PBEsol gives FrKI₂ in R3̄m (ε_biax = +3% in the (0001) plane) a calculated band-gap energy of 3.48 eV.
SCAN predicts that RaCd₂Bi₂ in P3̄m1 has a volume per atom of 35.4 Å³ per atom.
LDA gives BeCdSi2As4 in I-4 a calculated band-gap energy of 1.06 eV.
PBEsol gives GaAl₃SbAs₃ in R3m (under uniaxial strain of -1.2% in the [11̄00] direction) an energy difference ΔE with respect to the unstrained lattice of 1.089 meV per atom and a σ (uniaxial, tension positive) of -1.196 GPa.